Computed values

Ba2SrTiSn2O9 (#164)
functional: rigid-ion Morse (force field)
remark: doubtful: the cell and its end members may not have kept one structure
mixing enthalpy with respect to P-3m1 Ba3TiSn2O9 and P-3m1 Sr3TiSn2O9: 2.841 meV per atom